Simulation summary

Formula; Symmetry; System; Theory; Result; expt.
SrLaMgTaO6; Pc; vacant oxygen site (Va_O), site 2a at 0.0 0.48 0.79; r2SCAN with HSE06 band edges; luminescence band width at 300 K for capture of a hole by the defect with charge +1 0.62 eV; -
hexagonal perovskite Ba5Ta4O15; -; native oxygen interstitial (O_i), in the growth that favours it most; r2SCAN with HSE06 band edges; defect formation energy at the valence band maximum (q = -2) 9.40 eV; -
BeGeAsP; Cc; (010) face, BeP-terminated, with GeAs beneath; DFT (r2SCAN); theoretical band gap at the surface 0.51 eV; -
LaRu2Si2; I4/mmm; (103) face, Ru-terminated, with Si beneath; DFT (r2SCAN); surface relaxation Δz of the outer Ru atoms (relative to the slab center, outward positive) -0.18 Å; -
Zr3O3N2; Cm; hydrogen at an interstitial site (H_i), in the growth that favours it most; r2SCAN with HSE06 band edges; defect formation enthalpy with the Fermi energy at midgap 0.71 eV; -
Bi10O12(SeO4)3; C2; N on O's site, site 4c at 0.17 0.74 0.97; r2SCAN with HSE06 band edges; "N_unpaired (q = +1) 0.00; N_unpaired (q = 0) 1; N_unpaired (q = -1) 0.00"; -
hexagonal diamond silicon; -; arsenic on a lattice site (As_Si); r2SCAN with HSE06 band edges; "charge-state transition level (0/+) referenced to the VBM 0.94 eV; charge-state transition level (0/+) under the CBM 0.03 eV"; "Si (Fd-3m): defect level below the conduction band = 0.054 eV (for As, shallow donor); Si (diamond, Fd-3m): defect level below the conduction band = 0.054 eV (for As, donor)"
CaSiN2; Pbca; C on N's site, site 8c at 0.15 0.72 0.04; r2SCAN with HSE06 band edges; "zero-phonon line energy E_ZPL for capture of an electron by the defect with charge 0 2.90 eV; relaxation energy E_rel (electron capture, initial charge 0) 0.85 eV; average phonon energy for electron capture in charge state 0 76 meV; Huang–Rhys factor (lower bound) for electron capture in the 0 charge state 11.2; classical barrier height Eb for radiationless electron capture at defect charge 0 1.24 eV; Eem (radiative e⁻ capture, initial charge 0) 2.05 eV"; -